{"formula": "CsYI4", "sg": "C2/c", "xc": "r2SCAN+rVV10", "average electron effective mass [mₑ]": 2.20}
{"formula": "BaAcTcN4", "sg": "P2_1/m", "xc": "r2SCAN meta-GGA", "average electron effective mass [mₑ]": 1.10}
{"formula": "SrAuScTe3", "sg": "Pnma", "xc": "r2SCAN+rVV10", "average electron effective mass [mₑ]": 0.93}
{"formula": "K2U3N6", "sg": "C2/m", "xc": "r2SCAN meta-GGA", "average electron effective mass [mₑ]": 34.00}
{"formula": "RbCa(CO3)F", "sg": "P-6m2", "xc": "r2SCAN meta-GGA", "average electron effective mass [mₑ]": 0.58}
{"formula": "Tm2H4S", "sg": "R-3m", "xc": "r2SCAN meta-GGA", "average electron effective mass [mₑ]": 0.52}
{"formula": "CsBe2AcF8", "sg": "R-3", "xc": "r2SCAN meta-GGA", "average electron effective mass [mₑ]": 0.55}
{"formula": "Sn4OS3", "sg": "Pmn2_1", "xc": "r2SCAN+rVV10", "average electron effective mass [mₑ]": 0.55}
{"formula": "RaCuFeF7", "sg": "C2", "xc": "r2SCAN+U", "average electron effective mass [mₑ]": 40.00}
{"formula": "K5FeO4", "sg": "Pbca", "xc": "r2SCAN+U", "average electron effective mass [mₑ]": 0.54}
{"formula": "C6H14Cl2N2O2Pt", "sg": "Pc", "xc": "r2SCAN+rVV10", "average electron effective mass [mₑ]": 6.00}
{"formula": "Rb2PuSe3", "sg": "C2/m", "xc": "r2SCAN+rVV10", "average electron effective mass [mₑ]": 11.00}
{"formula": "MnTiSb2O8", "sg": "Cmmm", "xc": "r2SCAN+U", "average electron effective mass [mₑ]": 0.56}
{"formula": "K2CaMgP2", "sg": "Ibam", "xc": "r2SCAN+rVV10", "average electron effective mass [mₑ]": 0.30}
{"formula": "As2Te2S", "sg": "P-1", "xc": "r2SCAN+rVV10", "average electron effective mass [mₑ]": 0.31}
{"formula": "NaYZnSe3", "sg": "P2_1/m", "xc": "r2SCAN+rVV10", "average electron effective mass [mₑ]": 0.57}
{"formula": "Cu3NbTe2Se2", "sg": "Cmm2", "xc": "r2SCAN+rVV10", "average electron effective mass [mₑ]": 1.00}
{"formula": "Sr6GeO8", "sg": "Fm-3m", "xc": "r2SCAN meta-GGA", "average electron effective mass [mₑ]": 0.41}
{"formula": "La4AuO4I3", "sg": "Amm2", "xc": "r2SCAN+rVV10", "average electron effective mass [mₑ]": 0.87}
{"formula": "Na3LiPa2S6", "sg": "C2/m", "xc": "r2SCAN meta-GGA", "average electron effective mass [mₑ]": 7.80}
{"formula": "MnSnOCl2", "sg": "Cmcm", "xc": "r2SCAN+U+rVV10", "average electron effective mass [mₑ]": 0.74}
{"formula": "Rb3Sc2NpS6", "sg": "C2/m", "xc": "r2SCAN+rVV10", "average electron effective mass [mₑ]": 0.74}
{"formula": "LiPbCrO4", "sg": "Imma", "xc": "r2SCAN+U", "average electron effective mass [mₑ]": 0.64}
{"formula": "Li2O2", "sg": "C2/m", "xc": "r2SCAN meta-GGA", "average electron effective mass [mₑ]": 1.10}